DFT results

compound & symmetry & case & method & remark & result \\
\hline
HfSiO$_{4}$ & No. 141 & substitutional vanadium impurity at the hafnium site, energetically preferred configuration in each charge state & HSE06 & not checked against measurements & V$_{rel}$ (q = -1, E$_{F}$ = VBM) -2.0 Å^3; relaxation volume ΔV$_{rel}$ of the -1 charge state, Fermi energy at the conduction band edge -6.0 Å^3 \\
zinc-blende InP & F-43m & interstitial Pd, in the lowest form on its migration path & PBEsol & the same calculation in r2SCAN missed its lab check & relaxation volume in charge state 0 7.3 Å^3 \\
HfZrO$_{4}$ & No. 7 & hydrogen interstitial adjacent to a substitutional gallium impurity at the hafnium site, chemically ordered alloy, most stable configuration at every charge state & r2SCAN & not checked against measurements & V$_{rel}$ (q = -2, E$_{F}$ = VBM) 3.4 Å^3; relaxation volume ΔV$_{rel}$ of the -2 charge state, Fermi energy at the conduction band edge -0.7 Å^3; linear strain dependence of the formation energy under in-plane biaxial tension on (001), defect charge -2, Fermi level pinned at the valence band edge -47 meV/%; first derivative of the defect formation energy with respect to tensile strain, [100] uniaxial stress, q = -2, Fermi level pinned at the top of the valence band 33 meV/% \\
MgO & Fm-3m & Sc on Mg's site next to Ti on Mg's site, in its lowest form at each charge & HSE06 & not checked against measurements & relaxation volume in charge state 0 8.3 Å^3 \\